Computed values

ωB97M-V//r²SCAN+rVV10 gives the reaction Hf* + F* + SiI4(g) → HfI* + SiFI3(g) at a top Hf atom (originally bonded to already come out onto the surface, 6.3 Å from its site, and has 6 F) on F-terminated m-HfO2(-111) (18.3 F nm⁻²) (reconstructed surface, 1.31 nm² cell) (remark: not checked against measurements; the surface has many rebuilt forms, and lower ones may exist; the surface is metastable, as it has a lower form) a ΔE_rxn for the ligand-uptake step of -0.21 eV.
ωB97M-V//ωB97X-D3(BJ) predicts that the prereaction complex for the ligand exchange CuCl(g) + Zn(C2H5)2(g) → Cu(C2H5)(g) + Zn(C2H5)Cl(g) (spin-zero state) (remark: not checked against measurements) has a H − H(separated reactants) at 298 K of -126.0 kJ mol⁻¹.
PBEsol (partly with r²SCAN force constants) + T-matrix and Boltzmann transport predicts that a fluorine-on-oxygen substitution (F_O) in ZnInGaO4 [R3m, No. 160] (orientationally averaged, ordered configuration, Ga1Zn3-coordinated O site, defect charge +1, scattering by free carriers not included) (remark: the same calculation in r2SCAN missed its lab check on dopants that give free carriers; the defect's scattering is probably a little low; the real, disordered material conducts heat much less well) has a defect concentration for a 10% reduction in lattice thermal conductivity at 300 K of 6.7e+19 cm⁻³.
rev-vdW-DF2 predicts that H2 adsorbed on Ru(0001) precovered with 2.0 CH2CHCHCH2 per nm² (1.02 nm² cell) (remark: an adsorbed state may be short-lived) has a d(H_ads–Ru_surf), shortest of 1.72 Å and a H–H bond distance in the adsorbate of 0.96 Å.
DFT (r2SCAN) gives the intrinsic stacking fault (ISF) on (111) in ZnS [F-43m, No. 216] (electron concentration 2×10²⁰ cm⁻³) (remark: not checked against measurements) a fault energy per unit area of 14.3 mJ/m².
optB88-vdW//rev-vdW-DF2 predicts that an adlayer of atomic Mo on Mo(111) (in-plane cell area 1.2 nm²) (remark: not checked against measurements; a forced packing, past saturation) has an integral formation energy per adsorbate at 18.3 nm⁻², Mo(s) reference of 0.25 eV.
r²SCAN+rVV10 gives the reaction Ru(EtCp)* + H2 → RuH* + EtCpH on β-Si3N4(0001) with 6.0 OH and 6.0 NH per nm², carrying the product of O-H* + Ru(EtCp)2 → O-Ru(EtCp)* + EtCpH (A = 1.50 nm² per cell) (remark: not checked against measurements; the slab has a lower form) an E(adsorbed products) − E(separated reactants) of 0.09 eV and a ΔE_rxn (separated reactants → separated products, surface annealed) of 3.21 eV.
rev-vdW-DF2 gives the reaction cyclo[C(CH3)(O)CHCHCHCH]* → (MeCp)* + O* on Rh(111) a C-O bond length in the transition state (breaking bond) of 1.93 Å, a magnitude of the imaginary vibrational wavenumber at the saddle point, slab kept rigid of 350 cm^-1, a q_ads(TS), net Bader charge of -0.66 e and a change in forward activation energy on including zero-point energy of -0.04 eV.
r²SCAN+rVV10 predicts that In-doped wurtzite GaN with In on 50% of cation sites (fully relaxed Ga24In24N48 supercell, one special quasi-random structure) (remark: not checked against measurements) has a square of the thickness-mode electromechanical coupling factor k_t of 3.4 %.
DFT (r2SCAN) predicts that a lanthanum-on-tantalum substitution (La_Ta) in B-Ta2O5 [C2/c, No. 15] has a La–O nearest-neighbour bond length for charge +4 of 2.24 Å, a La dopant offset from the lattice site at q = +4 of 0.58 Å, a La–O nearest-neighbour bond length for charge +2 of 2.25 Å, a La dopant offset from the lattice site at q = +2 of 0.48 Å, a La–O nearest-neighbour bond length for charge 0 of 2.26 Å and a La dopant offset from the lattice site at q = 0 of 0.46 Å.
HISS gives a vanadium-on-silicon substitution in 4H-SiC (at the k site of Si, total magnetic moment 0 μ_B for q = +1 and 1 μ_B for q = 0) (remark: such values missed their lab check) a free-to-bound emission linewidth at 0 K (electron capture in charge state +1) of 0.45 eV and an emission FWHM at 0 K for hole capture in charge state 0 of 0.43 eV.
HSE06 ΔSCF on r²SCAN+rVV10 geometries gives a C atom (in C4H11NSi; bonded to 3 H and N) of the adsorbed product of the step O-SiMe2(NMe2)* + H → O-SiMe2(NMeCH2)* + H2 (earlier: SiMe2(NMe2)2 binds at O-H and loses NMe2 as HNMe2) on (101) surface of α-cristobalite SiO2 with a single-silanol density of 4.9 nm⁻² (adsorption density 0.61 nm⁻²) (remark: not checked against measurements; the product may have lower forms) a C 1s XPS chemical shift vs. C bonded to 3 H and one N in gas-phase BDMADMS of 0.27 eV.
DFT (LDA) gives a tetragonal P42/nmc HfO2 supercell with substitutional Ce clustered on adjacent positions making up 12.5% of the cation sublattice (fully relaxed Hf28Ce4O64 supercell) (remark: not checked against measurements; the tetragonal cell is distorted, and is tetragonal only on average; the cell is held, and may deform if free) a mean high-frequency relative permittivity of 5.55.
r²SCAN on HSE06 geometries gives a carbon–arsenic defect pair (C_i–As_Si) in Si (charge 0, spin 1/2, about Cs symmetry, nucleus: Si with 3 Si at 2.31 to 2.37 Å and 1 As at 2.34 Å, 3.36 Å from the atom with the most spin, mean of 2 alike) (remark: sensitive to the k-mesh; the isotropic part lacks core polarization) an A_iso(²⁹Si) of -38.8 MHz and an anisotropic HF interaction constant b for ²⁹Si (defined by A∥ = a + 2b) of -5.41 MHz.
rev-vdW-DF2 gives F(ads) on Ir(111) predosed with F to 7.8 atoms per nm² (in-plane cell area 1.03 nm²) (remark: this method missed its lab check on clean surfaces) an adsorbate binding energy (negative = attractive) of -3.51 eV and an E_ads − E_ads(clean surface), positive if weaker of 0.13 eV.
harmonic transition-state theory on optB88-vdW//rev-vdW-DF2 predicts that the reaction SiCl3CH3* → CH3* + SiCl3* on W(110) (remark: the same calculation in rev-vdW-DF2 missed its lab check on barriers; the path may rise further; only an estimate, as no saddle converged; further bonds break past the saddle) has a decadic logarithm of the forward rate coefficient in s⁻¹ at 200 °C of 11.2, a decadic logarithm of the forward rate coefficient in s⁻¹ at 300 °C of 11.3, a decadic logarithm of the forward rate coefficient in s⁻¹ at 400 °C of 11.5, a log₁₀(k_−1/s⁻¹), reverse step, per site with θ = 1 for each reacting adsorbate, T = 300 °C of -1.5 and a log10 of the probability of reaction per surface impingement from the gas at 300 °C of -0.1.